{"formula": "HfO2", "sg": "Pca21", "case": "La on Hf's site next to Mg on Hf's site, charge 0, spin 1/2, about C1 symmetry, nucleus: Hf with 7 O at 2.05 to 2.22 Å, 2.17 Å from the atom with the most spin", "xc": "PBEsol on HSE06 geometries", "remark": "the electron may be partly the host's own; the isotropic part lacks core polarization", "isotropic ¹⁷⁷Hf hyperfine coupling a [MHz]": -12.7, "axial ¹⁷⁷Hf hyperfine coupling b (A∥ = a + 2b) [MHz]": 0.86}
{"formula": "HfZrO4", "sg": "Pc", "case": "Si on Hf's site next to Si on Hf's site, polar orthorhombic phase, Hf and Zr in alternate (001) planes, charge -1, spin 1/2, about C1 symmetry, nucleus: Hf with 7 O at 2.04 to 2.33 Å, 3.53 Å from the atom with the most spin", "xc": "r2SCAN on HSE06 geometries", "remark": "hardly checked against measurements for such a metal; this charge is never the stable one; the isotropic part lacks core polarization", "isotropic ¹⁷⁷Hf hyperfine coupling a [MHz]": 6.08, "axial ¹⁷⁷Hf hyperfine coupling b (A∥ = a + 2b) [MHz]": -0.33}